First-principles data

We ran linear response in LDA on Ni6InTe2 [I4mm] and found that its highest Stoner factor is 0.58.
We ran linear response in LDA on Rh$_{2}$Pd$_{3}$ [R-3m] and found that its highest Stoner factor is 0.67.